{"compound": "elpasolite cesium silver bismuth chloride", "method": "GGA-PBEsol", "low-frequency dielectric constant": 13.1}
{"compound": "titanium orthosilicate", "space_group": "Pmmm, #47", "system": "-3% biaxial (001) strain at constant perpendicular cell length", "method": "GGA-PBEsol", "remark": "doubtful", "low-frequency dielectric constant": 51.3, "measured": "Ti0.5Si0.5O2 (alloy): static permittivity = 23 (sol-gel film calcined at 600 C, 0.5 kHz to 13 MHz, approximate)"}